First-principles data

With DD-PBE0 on HSE06 geometries, we obtain for the Al_{Ga}–Mg_{Ga} complex in wurtzite gallium mononitride (space group P63mc, #186) (charge 0, spin 1/2, about C1 symmetry, nucleus: Ga with 4 N at 1.91 to 1.96 Å, 5.0 Å from the atom with the most spin) (remark: may not be the lowest state of this charge; not fully relaxed; the cell is far too small for this state) a ⁶⁹Ga quadrupolar coupling constant CQ of -10.7 MHz and a Voronoi atomic spin population ρ of 0.000 electrons.